{"compound": "amorphous ternary oxide containing indium and zinc in a mole ratio of 1 to 2", "system": "Zn atom (bonded to 4 O; 2.37 Å from the defect) at interstitial H (charge -1; as H on metal; nearest metals Zn at 1.6 Å, In at 1.8 Å, Zn at 2.4 Å, Zn at 2.9 Å and Zn at 3.1 Å)", "method": "LAK on r²SCAN geometries", "remark": "such values missed their lab check; a learned potential made the glass; usually not the lowest form at this charge", "quadrupole coupling C_Q of ⁶⁷Zn [MHz]": 16.8}
{"compound": "amorphous ternary oxide containing gallium and zinc in a mole ratio of 1 to 5", "system": "Zn atom (bonded to 4 O; 3.09 Å from the defect) at an O vacancy holding one H (charge +1; as H on metal; the missing O was bonded to 1 Ga and 3 Zn; nearest metals Zn at 1.9 Å, Ga at 2.0 Å, Zn at 2.0 Å, Zn at 2.4 Å and Zn at 3.1 Å)", "method": "LAK on r²SCAN geometries", "remark": "such values missed their lab check; a learned potential made the glass", "quadrupole coupling C_Q of ⁶⁷Zn [MHz]": 19.5}